DFT results

At the HSE06 level, C14H14Cu2I2N4 (P-1) shows a computed band gap of 2.31 eV.
At the HSE06 level, FeInTeO6 (P42nm) shows a computed band gap of 3.40 eV.